Compound & Symmetry & Functional & Θ_D (elastic) [K] & measured \\
\hline
AgI4KLi2 & Aem2, #39 & hybrid DFT (HSE06) & 87.02 & - \\
KRb3Li4Te4 & I4mm & hybrid DFT (HSE06) & 185.3 & - \\
Ga4La3 & Immm, #71 & DFT (r2SCAN) & 261.0 & - \\
Ag5AlCo2 & P4mm, #99 & MACE-MPA-0 (machine-learned potential) & 280.3 & - \\
Nb2Au & Fmmm & HSE12 & 220.9 & - \\
B4Hf5N4Sn3 & Cm, #8 & PET-OMat-S (machine-learned potential) & 342.5 & - \\
Mo5TiV6 & Cmmm, #65 & DFT (PBEsol) & 312.5 & - \\
Cd5MnNiZn & Amm2, #38 & PET-OMat-S (machine-learned potential) & 242.4 & - \\
Sc3Au2AlZn3 & Cm & MACE-MPA-0 (machine-learned potential) & 286.8 & - \\
MoRu6Al5 & Immm & DFT (PBEsol) & 513.8 & - \\
AuLaZn2 & Cmcm, #63 & DFT (PBEsol) & 215.4 & - \\
BaSrSnTiO6 & F-43m & rigid-ion Morse (force field) & 537.4 & - \\
Cd2SnSiP4 & I-4 & DFT (PBEsol) & 323.3 & - \\
Al3Sc2Si2 & C2/m, #12 & SevenNet-0 (machine-learned potential) & 391.4 & - \\
Ta3NbRu2 & Amm2 & DFT (r2SCAN) & 304.9 & - \\
Fe2MoV & P4/mmm, #123 & DFT (PBEsol) & 514.4 & - \\
AgInSe2 & P21 & MACE-MPA-0 (machine-learned potential) & 149.0 & AgInSe2 (chalcopyrite, I-42d): Debye temperature = 138 K (single crystal) \\
O6SnTi2 & P-31m, #162 & DFT (PBEsol) & 686.7 & - \\
CaF8Mg3 & Immm, #71 & hybrid DFT (HSE06) & 526.9 & - \\
Sc5Si2Te2 & Cmce, #64 & DFT (PBEsol) & 392.7 & - \\
CsHSe & R3m, #160 & DFT (PBEsol) & 99.38 & - \\
ordered Ti2Pt2Al0.5In0.5Sb & I-4, #82 & PET-OMat-S+D3(BJ) (machine-learned potential) & 308.9 & - \\
Ga2Ge3O15Sc4 & Cc, #9 & DFT (r2SCAN) & 563.0 & - \\
La7Sr & Immm, #71 & DFT (PBEsol) & 148.6 & - \\
CaTi2In4 & I4/mmm & hybrid DFT (HSE06) & 303.7 & - \\
ordered Mg0.5Hg0.25Zn0.25S & I-42m, #121 & DFT (PBEsol) & 265.4 & - \\
AuCuNi3Sn2 & Cm, #8 & DFT (PBEsol) & 224.4 & - \\
Ti4Au4AlTl3 & P-43m & hybrid DFT (HSE06) & 241.7 & - \\
MgNaO2Rb & C2/c, #15 & DFT (PBEsol) & 282.8 & - \\
Ba2OS3Sr2 & I4/mmm, #139 & SG4 & 290.0 & - \\
MgZnCdHgTe4 & I-4 & MACE-MPA-0+D3(BJ) (machine-learned potential) & 159.9 & - \\
CaS2Y & C2/m, #12 & DFT (r2SCAN) & 446.8 & - \\